wurtzite ZnO (space group P63mc), Cr_Zn center, charge +1, spin 3/2, about Cs symmetry, nucleus: Zn with 4 O at 1.95 to 2.03 Å, 3.29 Å from the atom with the most spin, mean of 2 alike; PBEsol on HSE06 geometries (remark: the isotropic part lacks core polarization); isotropic ⁶⁷Zn hyperfine coupling a: 5.45 MHz; axial ⁶⁷Zn hyperfine coupling b (A∥ = a + 2b): 0.18 MHz